Simulation summary

We ran PET-OMat-S (machine-learned potential) on the tantalum nickel germanide TaNiGe (space group P6_3mc, no. 186) and found that its lowest zone-centre optic mode frequency (negative when imaginary) is 117.7 cm⁻¹. When the Mo-Ir-Zn compound Mo2IrZn (space group P4/mmm, no. 123) (same cell size and shape as Fe2IrZn) is calculated with DFT-r2SCAN, the lowest zone-centre optic mode frequency (negative when imaginary) is 129.7 cm⁻¹. We ran PET-OMat-S (machine-learned potential) on the magnesium gold oxide MgAu2O4 (space group I4_1/a, no. 88) and found that its lowest zone-centre optic mode frequency (negative when imaginary) is -68.14 cm⁻¹. We ran DFT-PBEsol on Ta2Cr (space group P4/nmm) and found that its lowest zone-centre optic mode frequency (negative when imaginary) is 60.10 cm⁻¹. When stannite Ag2ZnSnS4 ((001) plane strained biaxially by +1.5%, remaining dimensions unchanged) is calculated with DFT-PBEsol, the lowest zone-centre optic mode frequency (negative when imaginary) is 48.67 cm⁻¹. We ran DFT-HSE06 on ordered Ga0.8Al0.2P (space group I-4, no. 82) and found that its lowest zone-centre optic mode frequency (negative when imaginary) is 119.9 cm⁻¹. We ran PET-OMat-S+D3(BJ) (machine-learned potential) on the cesium lanthanum telluride CsLaTe2 (space group R3m, no. 160) and found that its lowest zone-centre optic mode frequency (negative when imaginary) is 49.52 cm⁻¹, its directionally averaged lattice thermal conductivity κL at 300 K is 1.437 W/(m·K), its phonon thermal conductivity perpendicular to the c-axis at 300 K is 1.615 W/(m·K), its lattice contribution to the c-axis thermal conductivity at 300 K is 1.081 W/(m·K) and its orientation-averaged phonon thermal conductivity at 300 K for isotopically pure material is 1.441 W/(m·K). We ran DFT-PBEsol on InGaAs2 (space group Cm) (on the lattice of InGaSb2) and found that its lowest zone-centre optic mode frequency (negative when imaginary) is 50.06 cm⁻¹.